First-principles data

tetragonal Ag<sub>16</sub>BiGa<sub>7</sub>B<sub>8</sub>O<sub>32</sub> (I-4, #82) by r2SCANh → calculated bandgap energy 1.21 eV
trigonal Rb<sub>2</sub>Au (P-3m1, #164) by r2SCAN+rVV10 (remark: the magnetic order is undecided) → largest atomic magnetic moment 0.02 μB, magnetization 0.03 T, absolute value of the spin polarization at E<sub>F</sub> 1 %
tetragonal Tl<sub>2</sub>Mg<sub>5</sub>Te<sub>8</sub> (I-4m2, #119) by r2SCAN+rVV10 → magnetic moment per atom 0.00 μ_B/atom
orthorhombic MnSn<sub>2</sub>O<sub>5</sub> (Cmcm, #63) by HSE06 → volume per atom 13.4 Å3/atom
triclinic Pb<sub>6</sub>Y<sub>2</sub>HfSn<sub>2</sub>Te<sub>13</sub> (P-1, #2) by r²SCAN → electronic contribution to the dielectric constant from r2SCAN 15.26
tetragonal LiGaS<sub>2</sub> (lithium gallium sulfide) (P-4m2, #115) by r2SCAN+rVV10 → ΔH<sub>f</sub> -1.17 eV/atom
cubic Mn<sub>2</sub>TaAl (Fm-3m, #225) by r²SCAN → magnetic moment per atom 1.15 μ_B/atom
orthorhombic Sc<sub>2</sub>Ru<sub>3</sub>RhAl<sub>4</sub> (Amm2, #38) by r²SCAN → ΔH<sub>f</sub> -0.81 eV/atom